1. NH2 on OH/H-terminated GaAs(110), one OH per top Ga and one H per top As, molecular adsorption, coverage 0.74 nm⁻²: r2SCAN+rVV10 (remark: the surface is metastable, as it has a lower form; at best metastable, as a reacted form is lower in r2SCAN+rVV10; a bond of the surface opens) energy cost of deforming the surface to its adsorbed geometry 1.38 eV, deformation energy of the adsorbate 0.03 eV, interaction energy (E_int) of the distorted fragments, adsorbate and surface -2.51 eV, nonlocal dispersion component of E_ads -0.15 eV, ΔE_ZPE on adsorption 0.20 eV, maximum harmonic frequency of the adsorbate 3534 cm^-1